First-principles data

crystal, case, functional, remark, principal ²⁹Si hyperfine value (smallest in size) [MHz], principal ²⁹Si hyperfine value (middle in size) [MHz], principal ²⁹Si hyperfine value (largest in size) [MHz]
Si-I, "substitutional B adjacent to a Fe interstitial (B_{Si}–Feᵢ), charge +1, spin 2, about Cs symmetry, nucleus: Si with 4 Si at 2.36 to 2.40 Å and 1 Fe at 2.87 Å, 2.87 Å from the atom with the most spin, mean of 2 alike", DFT-HSE06, the isotropic part lacks core polarization, -5.35, -5.50, -7.25